{"formula": "CsMn2Br6", "sg": "C2/m", "xc": "r2SCAN+U+rVV10 shifted to the HSE06 gap", "computed absorption onset energy minus bandgap [eV]": 0.03, "energy at which direct absorption first reaches 10 per micrometre [eV]": 0.65, "absorption coefficient at 589 nm from direct transitions [per μm]": 9.5, "maximum theoretical PV efficiency for a 0.5-micrometer-thick absorber (direct absorption only) [%]": 15.3}
{"formula": "Ti2VO4", "sg": "No. 43", "xc": "r2SCAN+U shifted to the HSE06 gap", "computed absorption onset energy minus bandgap [eV]": 0.12, "energy at which direct absorption first reaches 10 per micrometre [eV]": 2.34, "absorption coefficient at 589 nm from direct transitions [per μm]": 4.5, "maximum theoretical PV efficiency for a 0.5-micrometer-thick absorber (direct absorption only) [%]": 27.3}
{"formula": "Cs2PtPo2", "sg": "No. 71", "xc": "r2SCAN shifted to the HSE06 gap + spin-orbit coupling", "computed absorption onset energy minus bandgap [eV]": 0.68, "energy at which direct absorption first reaches 10 per micrometre [eV]": 1.92, "maximum theoretical PV efficiency for a 0.5-micrometer-thick absorber (direct absorption only) [%]": 14.6}
{"formula": "EuCuScS3", "sg": "Cmcm", "xc": "r2SCAN shifted to the HSE06 gap", "computed absorption onset energy minus bandgap [eV]": 0.03, "energy at which direct absorption first reaches 10 per micrometre [eV]": 1.58, "absorption coefficient at 589 nm from direct transitions [per μm]": 13, "maximum theoretical PV efficiency for a 0.5-micrometer-thick absorber (direct absorption only) [%]": 31.9}
{"formula": "InUBr6", "sg": "R-3", "xc": "r2SCAN+U shifted to the HSE06 gap", "computed absorption onset energy minus bandgap [eV]": 0.11, "energy at which direct absorption first reaches 10 per micrometre [eV]": 1.88, "absorption coefficient at 589 nm from direct transitions [per μm]": 42, "maximum theoretical PV efficiency for a 0.5-micrometer-thick absorber (direct absorption only) [%]": 21.7}
{"formula": "LaRhSbO6", "sg": "No. 149", "xc": "r2SCAN shifted to the HSE06 gap", "computed absorption onset energy minus bandgap [eV]": 0.10, "energy at which direct absorption first reaches 10 per micrometre [eV]": 2.01, "absorption coefficient at 589 nm from direct transitions [per μm]": 26, "maximum theoretical PV efficiency for a 0.5-micrometer-thick absorber (direct absorption only) [%]": 19.2}
{"formula": "Tl3PaS4", "sg": "No. 65", "xc": "r2SCAN shifted to the HSE06 gap + spin-orbit coupling", "computed absorption onset energy minus bandgap [eV]": 0.96, "energy at which direct absorption first reaches 10 per micrometre [eV]": 2.82, "absorption coefficient at 589 nm from direct transitions [per μm]": 2.9, "maximum theoretical PV efficiency for a 0.5-micrometer-thick absorber (direct absorption only) [%]": 11.9}
{"formula": "YSc3C2S2", "sg": "P3m1", "xc": "r2SCAN shifted to the HSE06 gap", "computed absorption onset energy minus bandgap [eV]": 0.72, "energy at which direct absorption first reaches 10 per micrometre [eV]": 1.36, "absorption coefficient at 589 nm from direct transitions [per μm]": 18, "maximum theoretical PV efficiency for a 0.5-micrometer-thick absorber (direct absorption only) [%]": 7.8}
{"formula": "BiHgSbS4", "sg": "C2/m", "xc": "r2SCAN+rVV10 shifted to the HSE06 gap", "computed absorption onset energy minus bandgap [eV]": 0.57, "energy at which direct absorption first reaches 10 per micrometre [eV]": 2.60, "absorption coefficient at 589 nm from direct transitions [per μm]": 0.11, "maximum theoretical PV efficiency for a 0.5-micrometer-thick absorber (direct absorption only) [%]": 13.0}
{"formula": "BiScO4", "sg": "P2/c", "xc": "r2SCAN shifted to the HSE06 gap", "computed absorption onset energy minus bandgap [eV]": 0.22, "energy at which direct absorption first reaches 10 per micrometre [eV]": 3.29, "absorption coefficient at 589 nm from direct transitions [per μm]": 0.00, "maximum theoretical PV efficiency for a 0.5-micrometer-thick absorber (direct absorption only) [%]": 7.7}
{"formula": "NH4AgMoS4", "sg": "No. 82", "xc": "r2SCAN+rVV10 shifted to the HSE06 gap", "computed absorption onset energy minus bandgap [eV]": 0.32, "energy at which direct absorption first reaches 10 per micrometre [eV]": 2.37, "absorption coefficient at 589 nm from direct transitions [per μm]": 0.00, "maximum theoretical PV efficiency for a 0.5-micrometer-thick absorber (direct absorption only) [%]": 13.1}
{"formula": "La2Cu2O2TeS", "sg": "No. 99", "xc": "r2SCAN shifted to the HSE06 gap", "computed absorption onset energy minus bandgap [eV]": 0.14, "energy at which direct absorption first reaches 10 per micrometre [eV]": 3.25, "absorption coefficient at 589 nm from direct transitions [per μm]": 0.00, "maximum theoretical PV efficiency for a 0.5-micrometer-thick absorber (direct absorption only) [%]": 12.7}
{"formula": "RaLa3Ni2O8", "sg": "No. 38", "xc": "r2SCAN+U shifted to the HSE06 gap", "computed absorption onset energy minus bandgap [eV]": 0.01, "energy at which direct absorption first reaches 10 per micrometre [eV]": 1.40, "absorption coefficient at 589 nm from direct transitions [per μm]": 34, "maximum theoretical PV efficiency for a 0.5-micrometer-thick absorber (direct absorption only) [%]": 33.3}
{"formula": "Sb2TeSe2", "sg": "R3m", "xc": "r2SCAN+rVV10 shifted to the HSE06 gap", "computed absorption onset energy minus bandgap [eV]": 0.01, "energy at which direct absorption first reaches 10 per micrometre [eV]": 1.12, "absorption coefficient at 589 nm from direct transitions [per μm]": 73, "maximum theoretical PV efficiency for a 0.5-micrometer-thick absorber (direct absorption only) [%]": 20.5}
{"formula": "Ba3Al2Sb4", "sg": "Pnma", "xc": "r2SCAN+rVV10 shifted to the HSE06 gap", "computed absorption onset energy minus bandgap [eV]": 0.27, "energy at which direct absorption first reaches 10 per micrometre [eV]": 1.97, "absorption coefficient at 589 nm from direct transitions [per μm]": 14, "maximum theoretical PV efficiency for a 0.5-micrometer-thick absorber (direct absorption only) [%]": 23.0}
{"formula": "La2CuSbS5", "sg": "Ima2", "xc": "r2SCAN shifted to the HSE06 gap", "computed absorption onset energy minus bandgap [eV]": 0.12, "energy at which direct absorption first reaches 10 per micrometre [eV]": 2.76, "absorption coefficient at 589 nm from direct transitions [per μm]": 0.00, "maximum theoretical PV efficiency for a 0.5-micrometer-thick absorber (direct absorption only) [%]": 11.5}
{"formula": "Cs2IrF6", "sg": "No. 164", "xc": "r2SCAN shifted to the HSE06 gap", "computed absorption onset energy minus bandgap [eV]": 0.04, "energy at which direct absorption first reaches 10 per micrometre [eV]": 5.71, "absorption coefficient at 589 nm from direct transitions [per μm]": 0.00, "maximum theoretical PV efficiency for a 0.5-micrometer-thick absorber (direct absorption only) [%]": 3.5}
{"formula": "Y3GaSe6", "sg": "No. 36", "xc": "r2SCAN+rVV10 shifted to the HSE06 gap", "computed absorption onset energy minus bandgap [eV]": 0.27, "energy at which direct absorption first reaches 10 per micrometre [eV]": 3.33, "absorption coefficient at 589 nm from direct transitions [per μm]": 0.00, "maximum theoretical PV efficiency for a 0.5-micrometer-thick absorber (direct absorption only) [%]": 9.3}
{"formula": "NdSmGeBr2", "sg": "No. 156", "xc": "r2SCAN+rVV10 shifted to the HSE06 gap", "remark": "4f levels left out", "computed absorption onset energy minus bandgap [eV]": 0.34, "energy at which direct absorption first reaches 10 per micrometre [eV]": 0.81}
{"formula": "FrNaCdS2", "sg": "No. 119", "xc": "r2SCAN+rVV10 shifted to the HSE06 gap", "computed absorption onset energy minus bandgap [eV]": 0.11, "energy at which direct absorption first reaches 10 per micrometre [eV]": 3.75, "absorption coefficient at 589 nm from direct transitions [per μm]": 0.00, "maximum theoretical PV efficiency for a 0.5-micrometer-thick absorber (direct absorption only) [%]": 9.3}
{"formula": "T2-MgAl2C2", "xc": "r2SCAN shifted to the HSE06 gap", "computed absorption onset energy minus bandgap [eV]": 1.34, "energy at which direct absorption first reaches 10 per micrometre [eV]": 3.93, "absorption coefficient at 589 nm from direct transitions [per μm]": 0.00, "maximum theoretical PV efficiency for a 0.5-micrometer-thick absorber (direct absorption only) [%]": 0.1}
{"formula": "CaGd4ON4", "sg": "No. 87", "xc": "r2SCAN shifted to the HSE06 gap", "computed absorption onset energy minus bandgap [eV]": 0.39, "energy at which direct absorption first reaches 10 per micrometre [eV]": 1.66, "absorption coefficient at 589 nm from direct transitions [per μm]": 13, "maximum theoretical PV efficiency for a 0.5-micrometer-thick absorber (direct absorption only) [%]": 17.8}
{"formula": "Bi2ZnO6", "sg": "No. 162", "xc": "r2SCAN shifted to the HSE06 gap", "computed absorption onset energy minus bandgap [eV]": 0.02, "energy at which direct absorption first reaches 10 per micrometre [eV]": 3.22, "absorption coefficient at 589 nm from direct transitions [per μm]": 6.2, "maximum theoretical PV efficiency for a 0.5-micrometer-thick absorber (direct absorption only) [%]": 31.8}
{"formula": "MgCd4Te5", "sg": "No. 119", "xc": "r2SCAN+rVV10 shifted to the HSE06 gap", "computed absorption onset energy minus bandgap [eV]": 0.04, "energy at which direct absorption first reaches 10 per micrometre [eV]": 3.04, "absorption coefficient at 589 nm from direct transitions [per μm]": 3.1, "maximum theoretical PV efficiency for a 0.5-micrometer-thick absorber (direct absorption only) [%]": 24.2}